Within HSE06, Mg/Hf co-substituted wurtzite GaN with cation-site fractions of 12.5% Mg and 12.5% Hf (fully relaxed, single Ga36Mg6Hf6N48 SQS, single domain) (remark: not checked against measurements) is found to have an e33 piezoelectric coefficient of 1.50 C/m², an e31 piezoelectric coefficient of -0.52 C/m², an e15 piezoelectric coefficient of -0.25 C/m² and an effective piezoelectric stress coefficient e31,f of a clamped film of -1.11 C/m².

Pca2_1 Hf0.5Zr0.5O2:(La,Sc) with 3.12% La and 3.12% Sc on the cation sublattice and 1.56% charge-compensating V_O on the O sublattice (zero stress, single Hf15Zr15LaScO63 SQS, single domain, axis 1 ∥ long axis, axis 3 ∥ P (fluorite reference)) was studied in r²SCAN (remark: not checked against measurements), where its e33 piezoelectric coefficient equals -1.36 C/m², its e31 piezoelectric coefficient equals -1.70 C/m², its e32 piezoelectric coefficient equals -1.73 C/m², its e15 piezoelectric coefficient equals -0.29 C/m² and its e24 piezoelectric coefficient equals 0.60 C/m².

Within LDA, polar orthorhombic (Pca21) ZrO2 with Ce on 6.25% of the cation sites ((001) film at -2% biaxial strain, one quasi-random Zr30Ce2O64 cell, single domain, axis 1 the long one and 3 along the polarization as counted from fluorite) (remark: not checked against measurements) is found to have an e33 piezoelectric coefficient of -1.32 C/m², an e31 piezoelectric coefficient of -0.50 C/m², an e32 piezoelectric coefficient of -1.87 C/m², an e15 piezoelectric coefficient of 0.05 C/m² and an e24 piezoelectric coefficient of 0.93 C/m².

Within HSE06, wurtzite GaN with Zn on 4.17% of the cation sites and Si on 4.17% of the cation sites (stress-free, one quasi-random Ga44Zn2Si2N48 cell, single domain) (remark: not checked against measurements) is found to have an e33 piezoelectric coefficient of 0.76 C/m², an e31 piezoelectric coefficient of -0.42 C/m², an e15 piezoelectric coefficient of -0.29 C/m² and an effective piezoelectric stress coefficient e31,f of a clamped film of -0.60 C/m².